{"formula": "step MoO₂Br₂* + B* → MoO₂Br* + BBr* on Mo(110) with a preadsorbed B coverage of 23.2 nm⁻²", "case": "periodic surface cell of 1.12 square nanometres", "xc": "rev-vdW-DF2", "Mo–Br distance in the transition state, breaking bond [Å]": 2.68, "Br–B distance in the transition state, forming bond [Å]": 2.55, "ν‡ (magnitude of the imaginary frequency, fixed slab) [cm-1]": 65, "net charge on the adsorbate at the saddle point (Bader partitioning) [e]": -0.81, "ZPVE correction to the forward barrier height [eV]": -0.03}